Calculated properties

Ti diffusion along the coincidence interface of Cu(111) with N-terminated WC-type TaN(0001), matched at 4:3 surface cells, rotated by 30°, TaN strained by -0.6% and -0.6%; DFT-PBEsol (remark: the same calculation in r2SCAN missed its lab check; an idealized interface; may depend on the cell's width); E(Ti interstitial or interstitialcy) − E(most stable Ti state there) 2.83 eV
an O vacancy with added NH near the interface of SiO2 on Si(001) (model 2), 0.8 Å into the Si from interface 1; HISS (remark: one site in one model; not checked against measurements); binding energy (positive if bound) relative to a free NH radical, charge 0 before and after 4.98 eV; Eb (positive = bound) vs. free NH radical, EF = E_VBM of Si 4.98 eV; energy to remove the bound NH as a free radical, with EF at mid-gap of Si 4.98 eV; NH-radical binding energy, positive if bound, Fermi level at the conduction-band bottom of Si 4.98 eV
SiH adsorbed on Si-terminated Mo3Si(110) precovered with 8.9 C per nm², 1.35 nm² cell; rev-vdW-DF2 (remark: the surface itself rearranges; the layer rearranges into a higher form than its reference, and a lower one may exist; may include a further rebuilding of the surface); net QTAIM charge on the adsorbate 0.02 e; ΔΦ (after minus before adsorption) 0.04 eV; ω_max of the adsorbate (harmonic) 2061 cm-1
titanium dioxide (I4₁/amd), anatase structure, uniaxial tension along [110], all other stress components relaxed; DFT (r2SCAN) (remark: on a k-mesh that may miss the band edges; past the first instability in r2SCAN); calculated Eg at 7.5% strain in tension 2.24 eV; calculated Eg at 10% strain in tension 2.14 eV; calculated Eg at 12.5% strain in tension 2.04 eV; calculated Eg at 15% strain in tension 1.93 eV; calculated Eg at 17.5% strain in tension 1.81 eV; calculated Eg at 20% strain in tension 1.69 eV
a Si dangling bond (backed by two C and one O) near the interface of SiO2 on 3C-SiC(001), 0.8 Å into the 3C-SiC from interface 2, total charge 0, reaction: Si• + H2 → Si-H + H; DFT (r2SCAN) (remark: one path at one site in one model; the same calculation in HSE06 missed its lab check); activation barrier in the forward direction 1.27 eV; backward barrier 0.05 eV; reaction energy (negative = exothermic) 1.22 eV
Si-N bond breaking by H2O, with assistance from H₃PO₄, in the water-solvated SiF₃-N(CH₃)SiH₃ cluster model of SiCN, associative attack at 1 molar etchant, with 3 more water molecules included explicitly; ωB97M-V/C-PCM//B3LYP-D4 (remark: this method missed its lab check; ωB97M-V's Si-N barriers are far below those from measured etch rates); ΔG‡(25 °C, largest rise from reactants or any earlier minimum) 49.1 kJ/mol; log₁₀(k_TST/s⁻¹) per bond (25 °C, [etchant] = 1 M) 4.2
dissociation of adsorbed CH₃OH into adsorbed CH₂OH and H on F-precovered Ir(211) (12.8 F atoms per nm²), in-plane cell area 1.09 nm²; rev-vdW-DF2; transition-state C–H bond length for the bond being broken 1.46 angstrom; ν_imag of the transition state (magnitude, slab frozen) 735 cm-1; net Bader charge of the adsorbate at the transition state 0.49 e; zero-point energy correction to the forward activation energy -0.16 eV
monoclinic HfO2 (P21/c), F on O's site next to Nb on Hf's site, charge 0, spin 1, on the O site with 3 Hf at a mean 2.08 Å, about C1 symmetry, nucleus: F with 2 Hf at 2.12 to 2.23 Å and 1 Nb at 2.22 Å, part of the defect, 2.22 Å from the atom with the most spin; PBEsol on HSE06 geometries (remark: in a test radical the isotropic part was over 25% off the all-electron value); ¹⁹F isotropic hyperfine interaction A_iso -5.34 MHz; ¹⁹F dipolar hyperfine coupling T (A∥ = A_iso + 2T) 11.5 MHz
Ga-Zn-O in the amorphous phase (Ga:Zn at. ratio 1:2), O atom (bonded to 1 Ga and 2 Zn; 3.29 Å from the defect) at an O vacancy with one H 3.9 Å away (charge -1; as H on metal; the missing O was bonded to 4 Zn; the metals nearest to the vacant site are Zn at 1.6 Å, Zn at 1.8 Å, Zn at 1.9 Å, Zn at 2.1 Å and Zn at 2.9 Å); DFT (r2SCAN) (remark: such values missed their lab check; a learned potential made the glass; it may ionize in a larger cell; metals trap two of the electrons, and in HSE06 such forms are almost never as stable as charge +1); ¹⁷O NMR quadrupolar coupling parameter C_Q -5.78 MHz; EFG tensor asymmetry 0.86
MoSi2 (I4/mmm), free-standing 2.94 nm thick (110) film, 13 atomic layers, with 5.6 H atoms/nm² adsorbed in an ordered layer on the top face, 300 K, current along [1-1-1]; PBEsol on rescaled r2SCAN geometries (remark: not checked against measurements); width-normalized ballistic conductance at ΔEF = -0.2 eV 8.98 G₀/nm; width-normalized ballistic conductance at ΔEF = -0.1 eV 8.07 G₀/nm; width-normalized ballistic conductance at ΔEF = +0.1 eV 8.64 G₀/nm; width-normalized ballistic conductance at ΔEF = +0.2 eV 8.43 G₀/nm
L10 TiAl(101) / 7 atomic planes of N-terminated rock-salt TiN(111) / L10 TiAl(101) junction, stack order bottom-up, domain matching of 2:4:2 surface cells, strains within 4%, close-packed directions coincident, electrodes aligned; DFT-PBEsol (remark: the same calculation in r2SCAN missed its lab check; an idealized interface); work of adhesion, TiN and upper TiAl 6.67 J m-2
reaction HfF₄* + SiH₃* → HfF₃* + SiH₃F* on HfSi(210) with Si termination (axis convention b < c < a); r2SCAN+rVV10//rev-vdW-DF2 (remark: the same calculation in rev-vdW-DF2 missed its lab check); ΔE‡ from the separately adsorbed reactants 1.05 eV